Computed values

SevenNet-l3i5 (machine-learned potential) gives Hf2ScKO6 (Amm2) a ΔHf of -3.13 eV/atom.